Computed values

PBEsol gives Ni₅CoFe₂ (Pmmm) (+2.4% [001] uniaxial strain, lateral dimensions fixed) a magnetic moment of 1.29 μB/atom.
OFR2 predicts that RhLa₂CaO₆ (R-3) (-1.5% biaxial strain parallel to (0001)) has a magnetic moment of 0.10 μB/atom.
HSE06 gives HfMo2CrN4 (P3m1) a magnetic moment of 0.32 μB/atom.
LAK predicts that Sr2FeTaO6 (P4/mmm) has a magnetic moment of 0.49 μB/atom.